First-principles data

Crystal & Symmetry & Case & Theory & Remark & Result \\
\hline
hydroxylated α-Al₂O₃(0001) (15.3 bridging OH per nm²) with adsorbed CrO₂Cl₂ & - & coverage 0.73 per nm², intact & r2SCAN+rVV10 & the gap nearly closes, so it's sensitive to the cell and method & length of the shortest O-H···O H-bond, measured from the surface H atom to the acceptor 2.06 Å; largest Δd(Cr-O) on adsorption 0.009 Å; largest Δd(Cr-Cl) on adsorption 0.008 Å \\
amorphous SiO₂ surface with an OH density of 4.1 nm⁻² & - & HfCl4 adsorbed on a full inhibitor layer of trimethoxy(propyl)silane (bound by Si(nPr)(OMe)3 + H* → SiC5H13O2* + CH4O; 2.8 per nm²), less one molecule per cell,, 1.45 nm² cell & r2SCAN+rVV10 & not checked against measurements; one patch of a glass that a learned potential made; the slab has a lower form & molecular adsorption energy (negative if bound) -1.26 eV \\
rutile SnO2 & P42/mnm & K on Sn's site & DFT-HSE06 & - & nearest-neighbor K-O distance (charge state +1) 2.28 Å; off-center distance of the K dopant, charge state +1 0.59 Å; nearest-neighbor K-O distance (charge state 0) 2.25 Å; off-center distance of the K dopant, charge state 0 0.46 Å; nearest-neighbor K-O distance (charge state -1) 2.30 Å; off-center distance of the K dopant, charge state -1 0.41 Å \\
gaseous GeH3(NHMe) & - & name: (methylamino)germane & binary-encounter-Bethe (BEB) theory on Hartree-Fock orbitals with an ωB97M-V threshold & not checked against measurements & peak total electron-impact ionisation cross-section 9.72 Å²; electron energy at the peak of the ionisation cross section 70 eV \\
rhombohedral scandium monochloride (ScCl) & R3̄m, #166 & - & rev-vdW-DF2 & open d shells are described poorly without a U & atomic volume 23.0 Å³ per atom \\
solution reaction NH₂OH + Si(OH)₃(N(SiH₃)₂) → Si(OH)₃(ONH₂) + SiH₃(NHSiH₃) (solvent: water) & - & undissociated molecules at 1 mol/L in pure water, no explicit solvent & DLPNO-CCSD(T)/CBS//B3LYP-D4 plus ωB97M-V/SMD solvation & checked against only a few measurements & G(products) − G(reactants) at 25 °C -26.5 kJ mol⁻¹ \\
gas-phase electron-impact dissociative ionization e + CO(OH)₂ → C(OH)₂⁺ + O + 2e & - & parent molecule: carbonic acid & r2SCAN-D4//ωB97X-D3(BJ) & - & 0 K thermochemical limit for the reaction 15.58 eV \\
Mo(C₂H₅)I₃* → MoI₃* + C₂H₅* on Mo(110) & - & - & harmonic transition-state theory on r2SCAN+rVV10//rev-vdW-DF2 & the same calculation in rev-vdW-DF2 missed its lab check on barriers; the barrier may be too low, as DFT didn't follow the whole path & log₁₀ of the forward rate constant k_f (s⁻¹) at 200 °C 9.6; log₁₀ of the forward rate constant k_f (s⁻¹) at 300 °C 10.1; log₁₀ of the forward rate constant k_f (s⁻¹) at 400 °C 10.5 \\
loss of one F atom from adsorbed WO₂F₂ to the W(110) surface, leaving WO₂F* and F* & - & - & RPBE//rev-vdW-DF2 & this method puts whole depositions too far uphill & reaction energy E_rxn, non-interacting separate adsorbates -0.16 eV \\
β-Ga₂O₃(010) slab with a fluorinated surface holding 11.6 F per nm² & - & reaction Ga* + 3 F* + 3 CH4(g) → Ga vacancy + Ga(CH3)3(g) + 3 HF(g) at a top Ga atom (originally bonded to 3 F and 2 O), 1.37 nm² cell & rev-vdW-DF2//r2SCAN+rVV10 & r2SCAN+rVV10 missed its lab check on which materials etch; the surface is metastable, as it has a lower form & energy of the overall reaction per atom removed 6.82 eV \\
tBuNH2 adsorbed on bare Ge(100), with buckled dimers (p(2×2)) & - & coverage 0.78 per nm², intact & r2SCAN+rVV10 & this method missed its lab check & adsorption energy (negative if bound) -1.55 eV \\
copper in place of an tantalum atom in amorphous Ta₇₅Si₂₅ & - & mean over sites & DFT-r2SCAN & not checked against measurements; a learned potential made the glass; sites were chosen for an easy hop of the host's atom & binding energy with an adjacent tantalum vacancy, positive when binding is favorable 0.07 eV; migration barrier into a neighboring Ta vacancy 0.53 eV; ΔE_a vs Ta self-diffusion, vacancy hop (barrier difference − binding) -0.02 eV \\
4-atom iridium nucleus on the surface of monolayer MoTe₂ & - & lowest form found, unreacted with the surface & HSE06+D3(BJ)//r2SCAN+rVV10 & the same calculation in r2SCAN+rVV10 missed its lab check; rests on an intact structure that is metastable against reacting with the surface; the program warned about an electronic state & binding energy per atom relative to isolated adatoms (positive = bound) 1.05 eV; E_bind per atom, free-atom reference (positive = stable) 4.47 eV; fragmentation energy into adsorbed clusters of 2 and 2 atoms 3.71 eV \\
reaction Ru(CH3C(CH)CHC(CH2)CH3)(EtCp)* → Ru(EtCp)* + CH3C(CH)CHC(CH2)CH3* on Ru(0001) & - & - & harmonic transition-state theory on RPBE//rev-vdW-DF2 & the barrier may be far too high, as the path may not begin at the reactant's lowest pose & log₁₀ of the forward rate constant k_f (s⁻¹) at 200 °C 9.8; log₁₀ of the forward rate constant k_f (s⁻¹) at 300 °C 10.3; log₁₀ of the forward rate constant k_f (s⁻¹) at 400 °C 10.7; log10 of the backward rate constant in site⁻¹ s⁻¹ at 300 °C and unit coverages 5.6 \\
t-zirconia & - & Hf(Zr) center & r2SCAN with HSE06 band edges & spin-orbit coupling matters here, and is left out; less sure for a partly filled d or f shell; the carriers may be the host's own; a charge may not be stable; the host's gap may be too narrow & (2+/0) defect level above the top of the valence band 1.25 eV; (2+/0) defect level below the bottom of the conduction band 4.46 eV \\
an isolated pair of neutral B and Ag atoms & - & lowest electronic state found, head-on collision, by centre-of-mass energy & scalar-relativistic Hartree-Fock & not checked against measurements & minimum internuclear distance at a collision energy of 1000 eV 0.3883 Å; minimum internuclear distance at a collision energy of 3000 eV 0.2473 Å \\